DFT results

product complex of the vapor-phase ligand redistribution NbH₃Cl₂ + SiH₄ → NbH₄Cl + SiH₃Cl, total electron spin 0 by ωB97X-D3(BJ) -> H-Si MBO (additional reactant–reactant bond) 0.32, total Hirshfeld charge of the reactant 1 fragment -0.04 e